First-principles data

Compound, Symmetry, Functional, Absorptive part of the interband relative permittivity at 3 eV, Absorptive part of the interband relative permittivity at 5 eV
Au1 K2, "I4/mcm, tetragonal", DFT (r2SCAN), 3.7, 2.2
C1 Ru1 Sc2 Sn1, "P4/mmm, tetragonal", DFT (r2SCAN), 15, 8.8
Au2 Ba1 Sn4, "P4_2/mnm, tetragonal", DFT (r2SCAN), 13, 4.8
Pd3AuZn4, P4/mmm, DFT (r2SCAN), 6.6, 5.7